DFT results

tetragonal Ag2Se4SnSr [I-42m, #121] / rMS-RPBEl / ΔEf -0.63 eV/atom